Calculated properties

We ran r²SCAN on Zn2In3Ga9 (Immm) and found that its unscreened Drude ħω_p is 6.73 eV, its lowest bare plasma energy over all polarisations is 6.22 eV, its lowest plasmon excitation energy is 12.93 eV, its plasmonic quality factor −ε1/ε2 at 633 nm is 1.6, its solar absorptance αs (opaque) is 14 % and its fraction of daylight transmitted by a 10-nm-thick film is 9 %.
When Sc5PtZn4 (P4/mmm, no. 123) is calculated with r²SCAN, the unscreened Drude ħω_p is 4.37 eV, the lowest bare plasma energy over all polarisations is 3.73 eV, the lowest plasmon excitation energy is 13.02 eV, the plasmonic quality factor −ε1/ε2 at 633 nm is 0.04, the solar absorptance αs (opaque) is 47 % and the fraction of daylight transmitted by a 10-nm-thick film is 33 %.
When LaPt2P2 (I4/mmm, no. 139) is calculated with r²SCAN, the unscreened Drude ħω_p is 3.04 eV, the lowest bare plasma energy over all polarisations is 2.23 eV, the lowest plasmon excitation energy is 16.66 eV, the solar absorptance αs (opaque) is 51 %, the fraction of daylight transmitted by a 10-nm-thick film is 27 % and the width of the energy range where the principal components of Re ε differ in sign is 0.00 eV.
We ran r2SCAN+rVV10 on Nb2RhSe6 (C2/m, no. 12) and found that its unscreened Drude ħω_p is 2.37 eV, its lowest bare plasma energy over all polarisations is 0.63 eV, its lowest plasmon excitation energy is 7.75 eV, its solar absorptance αs (opaque) is 61 %, its fraction of daylight transmitted by a 10-nm-thick film is 39 % and its width of the energy range where the principal components of Re ε differ in sign is 0.19 eV.